First-principles data

Task: estimate the harmonic transition-state theory on r2SCAN+rVV10//rev-vdW-DF2 result for the reaction MoCl4* + B* → MoCl3* + BCl* on Mo(321) (remark: the same calculation in rev-vdW-DF2 missed its lab check on barriers; a lower path, on which other bonds change too, may exist; a reactant or product has no intact minimum).
Answer: log10 of the forward rate constant in s⁻¹ (200 °C, per site at unit coverages) -0.1, log10 of the forward rate constant in s⁻¹ (300 °C, per site at unit coverages) 2.0 and log10 of the forward rate constant in s⁻¹ (400 °C, per site at unit coverages) 3.5

Task: estimate the r2SCAN with HSE06 band edges result for an Au_i center in corundum (alumina) (remark: a lower state may be missing; the carriers may be the host's own; a charge may not be stable; a further charge may be stable; the guest may have taken a host atom's site).
Answer: highest stable charge 5 e

Q: What does r2SCAN meta-GGA give for the fcc rhodium (111) junction containing 7.1 sulfur atoms per square nanometre at the interface (listed from the bottom up, close-packed rows parallel, the two leads twinned) (remark: an idealized interface)?
A: The net Bader charge per area of the S is -2.6 e/nm².

Task: estimate the RPBE on r2SCAN geometries result for W diffusing by the vacancy mechanism in orthorhombic NiSi (nickel monosilicide) in Pnma (Ni sublattice, paired with V_Ni, lattice parameters b < a < c, rich limits at the elemental references or the onset of spontaneous vacancy formation, other compounds not considered) (remark: the same calculation in r2SCAN missed its lab check; diffusion in real samples may be far faster).
Answer: activation energy of diffusion with equilibrium vacancies (Ni-rich) 3.91 eV and activation energy of diffusion with equilibrium vacancies (Si-rich) 2.98 eV

Task: estimate the rev-vdW-DF2 result for the reaction Mo((CH3)3CN)2(N(CH3)2)(NH3)* → Mo((CH3)3CN)2(HN(CH3)2)(NH2)* on Mo/N-terminated β-Mo2N(001) (remark: this method puts whole depositions too far uphill; the program warned about an electronic state).
Answer: reaction energy (each species adsorbed separately) -0.12 eV

Q: What does HSE06 hybrid DFT give for N_O–H_i in monoclinic gallium oxide (lowest-energy structure taken separately for each charge) (remark: the pair may not be bound; the supercell may bias an open shell's anisotropy; not checked against measurements)?
A: The lowest principal value of the elastic dipole (positive if it expands the crystal) (charge +3, Fermi level at the valence band top) is -1.2 eV, the middle principal value of the elastic dipole (positive if it expands the crystal) (charge +3, Fermi level at the valence band top) is 13.6 eV and the highest principal value of the elastic dipole (positive if it expands the crystal) (charge +3, Fermi level at the valence band top) is 18.0 eV.

Q: What does r2SCAN meta-GGA give for a Zn atom (bonded to 4 O; 3.77 Å from the defect) at interstitial H (charge -1; as a hydroxyl; nearest metals Ga at 2.4 Å, Zn at 2.5 Å, Zn at 2.9 Å, Zn at 2.9 Å and Ga at 3.1 Å) in melt-quenched amorphous InGaZnO4 (quench rate 3 K/ps) (remark: not checked against measurements; a learned potential made the glass; metals trap two of the electrons, and in HSE06 such forms are almost never as stable as charge +1; without the cell's charged background, about 0.2 eV higher per unit of positive charge; with the core hole its sign may differ)?
A: The initial-state Zn 1s binding-energy shift (relative to its element's mean in the defect-free film) is 0.16 eV and the initial-state Zn 1s binding-energy shift (relative to the same atom without the defect) is 0.14 eV.

Q: What does DD-PBE0 on HSE06 geometries give for V_Si–V_Si in c-silicon (charge +1, spin 1/2, about C2h symmetry, nucleus: Si with 4 Si at 2.34 to 2.38 Å, 3.86 Å from the atom with the most spin, mean of 4 alike) (remark: the ground state is unsure; not the lowest state that a search found)?
A: The net spin on the atom (in its Voronoi cell) is 0.016 electrons.

Q: What does ωB97M-V/SMD//B3LYP-D4 give for the aqueous cleavage of the Sn-O bond of Sn(CH3)(OH)2-OSn(OH)2CH3 (a cluster model of a tin-oxo resist) by HF with H3O⁺ (3 additional explicit water molecules, 1 M preassociated etchant, incoming ligand binds to the metal first) (remark: this method missed its lab check; the metal has fewer neighbors than in many solids, so may react far more easily than its film; the metal may hold too few waters; ωB97M-V's barriers on metals are below measured ones; forms with a further bridge, which can be much lower, were left out)?
A: The Gibbs energy barrier at 25 °C (largest rise from the reactants or any minimum reached first) is 45.4 kJ/mol and the log10 of the Eyring rate per bond in s⁻¹ (25 °C, 1 mol/L of preassociated etchant) is 4.8.

Task: estimate the DD-PBE0 on HSE06 geometries result for Ga on Sn's site in rutile SnO2 in P42/mnm (charge 0, spin 1/2, about C2v symmetry, nucleus: O with 2 Sn at 2.19 Å and 1 Ga at 2.20 Å, with the most spin).
Answer: isotropic ¹⁷O hyperfine coupling a -50.1 MHz, axial ¹⁷O hyperfine coupling b (A∥ = a + 2b) -131 MHz, quadrupole coupling eQVzz/h of ¹⁷O -13.1 MHz and net spin on the atom (in its Voronoi cell) 0.894 electrons

Task: estimate the ωB97M-V//PBE0-D3(BJ) result for gaseous VCl3I.
Answer: ground-state spin multiplicity 2

Q: What does r2SCAN meta-GGA give for a Zn atom (bonded to 4 O at 1.90 to 2.13 Å) in a-InGaZnO (In:Ga:Zn = 2:2:1) (undefected host, quenched structure no. 5) (remark: such values missed their lab check; a learned potential made the glass)?
A: The quadrupole coupling C_Q of ⁶⁷Zn is -34.1 MHz and the field-gradient asymmetry η is 0.64.

Task: estimate the scalar-relativistic r2SCAN result for the rubidium–xenon neutral-atom pair in isolation (spin treatment: unrestricted, state: lowest found).
Answer: expectation value of S² (0.3 Å apart) 0.76, expectation value of S² (0.35 Å apart) 0.76, expectation value of S² (0.4 Å apart) 0.75, expectation value of S² (0.45 Å apart) 0.75, expectation value of S² (0.5 Å apart) 8.76 and expectation value of S² (0.6 Å apart) 3.93

Task: estimate the DFT (PBEsol) result for the band of the O-C stretch of CH3 bonded to O (mixed with the rock of CH3 bonded to O; the higher in wavenumber of 2 such; one mode per cell) at the reacting site after the step O-H* + Hf(OMe)4 → O-Hf(OMe)3* + MeOH on hydroxylated monoclinic HfO2(-111), with 2.3 terminal OH and 2.3 bridging OH per nm² (1.3 nm² cell) (remark: not checked against measurements; the product may have lower forms).
Answer: infrared intensity (per cell, field normal to the surface) 300 km/mol

Task: estimate the DFT (PBEsol) result for O at the coincidence interface of Cu(111) with Al-terminated wurtzite AlN(0001) (one solute atom per 0.72 nm², matched at 13:9 surface cells, rotated by 13.9°, AlN strained by -2.2% and -2.2%) (remark: not checked against measurements; an idealized interface, with no sites tried inside the AlN).
Answer: segregation energy from an interstitial site in bulk Cu (negative if bound) (most stable site) -2.33 eV

Q: What does binary-encounter-Bethe (BEB) theory on Hartree-Fock orbitals with an ωB97M-V threshold give for gaseous RuCpCl (name: chloro(cyclopentadienyl)ruthenium) (remark: not checked against measurements; Hartree-Fock's electronic state may differ from DFT's)?
A: The electron-impact ionization rate coefficient (Maxwellian electrons, kT = 2 eV) is 7.1e-16 m³/s, the electron-impact ionization rate coefficient (Maxwellian electrons, kT = 3 eV) is 4.9e-15 m³/s, the electron-impact ionization rate coefficient (Maxwellian electrons, kT = 5 eV) is 2.8e-14 m³/s and the electron-impact ionization rate coefficient (Maxwellian electrons, kT = 10 eV) is 1.3e-13 m³/s.